Simulation summary

PbHfO3 (R3m) was studied in r2SCAN, where its lattice parameter a equals 5.834 Å, its unit-cell parameter c equals 7.239 Å, its ρ_calc equals 10.13 g/cm3 and its ⟨dNN⟩ equals 2.111 Å. Lu2OSeF2 (R-3m) was studied in r2SCAN, where its lattice parameter a equals 3.832 Å, its unit-cell parameter c equals 41.75 Å, its ρ_calc equals 9.063 g/cm3 and its ⟨dNN⟩ equals 2.333 Å. Al2CS (P-4m2) (at 6 GPa) was studied in r2SCAN, where its lattice parameter a equals 3.390 Å, its unit-cell parameter c equals 5.048 Å, its ρ_calc equals 2.806 g/cm3, its ⟨dNN⟩ equals 2.036 Å, its minimum distance from C to its nearest neighbors equals 1.945 Å and its longest C–neighbour distance in the first coordination sphere equals 1.945 Å. Within r2SCAN, Rb2SrCaAs2 (P-4m2) is found to have a lattice parameter a of 5.299 Å, a unit-cell parameter c of 7.980 Å, a ρ_calc of 3.323 g/cm3, a ⟨dNN⟩ of 3.187 Å and an average nearest-neighbor distance for rubidium atoms of 3.467 Å. KAgO2 (Pmmm) was studied in HSE06, where its lattice parameter a equals 2.973 Å, its cell parameter along the b axis equals 3.668 Å, its unit-cell parameter c equals 5.898 Å, its ρ_calc equals 4.620 g/cm3 and its ⟨dNN⟩ equals 2.211 Å. In2Al2PSb3 (R3m) was studied in r2SCAN, where its lattice parameter a equals 4.375 Å, its unit-cell parameter c equals 43.14 Å, its ρ_calc equals 4.735 g/cm3, its ⟨dNN⟩ equals 2.621 Å, its minimum distance from Al to its nearest neighbors equals 2.378 Å and its longest Al–neighbour distance in the first coordination sphere equals 2.679 Å. CuSnBi (F-43m) (at 3 GPa) was studied in r2SCAN, where its lattice parameter a equals 6.541 Å, its ρ_calc equals 9.285 g/cm3 and its ⟨dNN⟩ equals 2.832 Å. Ba3W2O9 (R-3m) was studied in HSE06, where its lattice parameter a equals 5.731 Å, its unit-cell parameter c equals 20.94 Å, its ρ_calc equals 7.725 g/cm3 and its ⟨dNN⟩ equals 2.088 Å.